First-principles data

## C3Nb5W in P3m1, trigonal, tungsten-site zirconium, on 1 of 4 sublattice sites
DFT (r2SCAN) results
density of states within about 0.4 eV of the Fermi level: 0.406 states/eV per atom

## Ba3Ge2Zn4 in C2/m, monoclinic
DFT (LDA) results
density of states within about 0.4 eV of the Fermi level: 0.620 states/eV per atom

## Al3Ga4N3P4 in Cm, monoclinic, neutral nitrogen vacancy defect (next to 1 Al and 3 Ga), 42-atom simulation cell
BEEF-vdW results
remark: doubtful
net spin moment of the cell: 0.111 μB
largest spin moment on one atom: 0.013 μB

## Br6Cs2Tc, thin film exposing the (110) face, about 11 Å thick, orientation given in the ordered crystal's axes, with chlorine in place of the outermost bromine
hybrid DFT (HSE06) results
remark: doubtful: the run may have ended in a false, metastable or unconverged electronic or spin state
calculated band gap: 0.00 eV

## AuCuF6 in P2_1/c, monoclinic
DFT (r2SCAN) results
volume: 14.2 Å³/atom

## GeInNa in F-43m, cubic, sodium-site cadmium, on 1 of 8 sublattice sites
AM05 results
remark: doubtful: it includes the strain energy of another functional's geometry
substitution energy: 0.76 eV

## PdZn5, (010) film, about 12 Å thick, with Mg for the outermost Zn
OFR2 results
work function: 3.45 eV

## CHf2Ru6 in Fm-3m, cubic
MS-B86bl results
volume: 14.0 Å³/atom

## Ca5AuZn4 in P4/mmm, Sr substituting for Ca (site 2 of 3), 20% Sr
DFT (r2SCAN) results
density of states within about 0.4 eV of the Fermi level: 0.652 states/eV per atom

## Au3La2RhZn4 in P-4m2, tetragonal, neutral zinc-on-gold antisite (4-fold site), 30-atom supercell, referenced to the pure elements
PET-OMAD-S (machine-learned potential) results
formation energy: 0.60 eV

## Hf2S5SeSn, 2D sheet
vdW-DF3-opt2 results
ionization energy: 6.48 eV

## CIn2Y6(111) surface in Fm-3m, cubic, 22.4 Å slab
DFT (r2SCAN) results
density of states within about 0.2 eV of the Fermi level: 0.710 states/eV per atom

## SeSn2Te2 in R-3m, rhombohedral, 2D sheet, 2 monolayers
hybrid DFT (HSE06) results
calculated band gap: 0.00 eV

## CN3Nb4Ta4 in P3m1, trigonal, neutral nitrogen interstitial, 48-atom supercell, referenced to the pure elements
hybrid DFT (HSE06) results
remark: doubtful: it includes the strain energy of another functional's geometry
formation energy: -1.28 eV

## AlC2GeNb4 in P-6m2, hexagonal, germanium-site bismuth, 25% Bi-doped
hybrid DFT (HSE06) results
density of states within about 0.4 eV of the Fermi level: 0.323 states/eV per atom

## La2O5Sn(100) surface in Pbam, orthorhombic, 9.8 Å slab
r²SCAN+rVV10 results
surface energy: 1.08 J/m2

## YLF (YLF), yttrium-site scandium, on 1 of 4 sublattice sites
hybrid DFT (HSE06) results
calculated widest gap near the Fermi level: 8.913 eV
calculated gap between filled and empty levels: 8.913 eV
lab value: undoped LiYF4 (scheelite, I41/a): band gap = 10.0 eV

## β1-potassium hexafluorouranate(IV), potassium-site calcium, 25% Ca-doped
DFT-PBEsol results
net spin moment of the cell: 5 μB
largest spin moment on one atom: 2.110 μB

## Al3Mg3RhSi2(10-10) surface in P-62m, hexagonal, 11.6 Å slab
DFT-PBEsol results
surface energy: 1.07 J/m2

## ordered Mg0.5Hg0.5Te in P3m1, trigonal
rev-vdW-DF2 results
calculated band gap: 0.22 eV

## Ru3CoAl4 in I4/mmm, (100) surface, 6.2 Å film
PBEsol+SOC results
density of states within about 0.2 eV of the Fermi level: 0.908 states/eV per atom
largest spin moment on one atom: 1.041 μB
largest orbital moment on one atom, in size: 0.121 μB

## Ge2Sc2Te5 in Cm, monoclinic
DFT-PBEsol results
formation energy: -0.68 eV/atom

## Mg2Pd8Zn in P4/mmm, tetragonal, palladium-site cadmium (site 1 of 3), on 1 of 32 sublattice sites
DFT (r2SCAN) results
substitution energy: -0.57 eV

## Cl5Cs2Tl3 in C2/m, monoclinic
DFT-PBEsol results
volume: 35.6 Å³/atom